Calculated properties

formula	symmetry	case	experimental value	theory	result
Zn4Rh3Ru3Cr2	Pmmm, No. 47	-	-	DFT-PBEsol	D(E) averaged from about 0.4 eV below to about 0.4 eV above EF 0.921 states/eV per atom; spin polarization P close to the Fermi level 18.70 %; largest on-site spin moment 1.283 μ_B
URh2Si2	I4/mmm	+2.4% biaxial strain in the (110) plane	unstrained URh2Si2 (ThCr2Si2 type, I4/mmm): ordered moment = 1.95 μB (for U)	PBEsol+SOC	D(E) averaged from about 0.4 eV below to about 0.4 eV above EF 1.355 states/eV per atom; largest on-site spin moment 1.393 μ_B; largest orbital moment magnitude on any atom 1.975 μ_B
Pd2PuSi2	I4/mmm, No. 139	+2.4% (110) biaxial strain	-	DFT-PBEsol	D(E) averaged from about 0.4 eV below to about 0.4 eV above EF 1.609 states/eV per atom; energy relative to the unstrained structure 9.849 meV/atom; mean in-plane stress σ∥ (positive = tensile) 4.430 GPa
AlNb12Si5C6	P-62m, No. 189	-	-	DFT (LDA)	D(E) averaged from about 0.4 eV below to about 0.4 eV above EF 0.395 states/eV per atom